With HSE06@PBE, we obtain for a two-dimensional crystal of BiSb3Se4Te2 (Pm, no. 6) (2 layers) a calculated energy gap of 1.0 eV. Calculations on the Cl_O defect in cuprite-type silver oxide (1 in 8) with DFT (PBEsol) (remark: doubtful: it includes the strain energy of another functional's geometry) yield an energy of substitution of 1.1 eV. Calculations on the (100) surface of Si3CGe2 (I-4m2) (3.6 Å film) with PET-OMat-S (machine-learned potential) yield a surface energy per unit area of 0.8 J m-2. Calculations on a (101) film of BaZn2As2 (about 12 Å thick (on the ordered crystal's own axes), with P for the outermost As) with DFT (PBE) yield a calculated Eg (direct) of 0.425 eV.